Calculations on the Tl_Cd defect in orthorhombic CdInAlO4 [Imma, orthorhombic] (1 in 4) with r2SCAN meta-GGA (remark: doubtful: it includes the strain energy of another functional's geometry) yield a substitutional energy of 1.8 eV.
Calculations on the As_Ge defect in zincblende Si0.5Ge0.5 (1 in 16) with SevenNet-0 (machine-learned potential) yield a substitutional energy of 0.0 eV.
With PET-OMat-S (machine-learned potential), we obtain for the Sb_S defect (next to 3 Ta) in trigonal TaWS2Se2 [P3m1, trigonal] (1 in 8) (remark: doubtful: it includes the strain energy of another functional's geometry) a substitutional energy of 2.7 eV.
With DFT (PBEsol), we obtain for the Mo_Fe defect in tetragonal LiFeP [P4/nmm, tetragonal] (1 in 8) (remark: doubtful) a substitutional energy of 1.2 eV.
With r2SCAN+rVV10, we obtain for the Sn_Al defect (site 7 of 7) in triclinic Al13Os4 [P-1, triclinic] (1 in 26) (remark: doubtful: it includes the strain energy of another functional's geometry) a substitutional energy of 1.8 eV.
With DFT (PBEsol), we obtain for the Si_In defect in tetragonal ordered Sc0.5In0.5N [P4/mmm, tetragonal] (1 in 8) a substitutional energy of -1.1 eV.
Calculations on the Se_P defect in cubic Al4P3N [P-43m, cubic] (1 in 12) with MACE-MPA-0 (machine-learned potential) yield a substitutional energy of -0.4 eV.
With DFT-LDA, we obtain for Ge substituting for Al (site 2 of 4) in YGaAl4N6 [Cm] (1 in 8) (remark: doubtful: it includes the strain energy of another functional's geometry) a substitutional energy of 4.2 eV.